DFT results

According to GGA-PBE, the palladium cobalt silicide PdCo$_3$Si$_4$ (No. 6) has a formation energy from the elements of -0.52 eV per atom.
According to revTPSS, ordered YSc$_{0.5}$Ga$_{0.5}$N$_2$ (No. 160) (remark: doubtful: it includes the strain energy of another functional's geometry) has a formation energy from the elements of -1.35 eV per atom.